DFT results

Formula & Symmetry & System & Method & Remark & Hole effective mass (harmonic mean over directions) [mₑ] \\
\hline
HfZr2TiO8 & P-42m & +1.5% biaxial strain in the (001) plane & SCAN & doubtful & 1.701 \\